First-principles data

Compound & Symmetry & System & Method & Remark & Result & experiment \\
\hline
YSc$_2$InN$_4$ & Cmmm & - & DFT-PBEsol & doubtful & m$_h$* (harmonic average over directions) 0.414 m_0 & - \\
α-Sn & Fd-3m & -2% biaxial strain in the (001) plane & DFT-r2SCAN & - & ρ 5.689 g/cc; mean nearest-neighbor separation 2.824 Å; shortest bond length from Sn to its first coordination sphere 2.824 Å; largest Sn–ligand distance in the first coordination shell 2.824 Å; out-of-plane strain normal to (001) 1.868 % & unstrained Sn (gray tin, Fd-3m): density 5.75 g/cm³ \\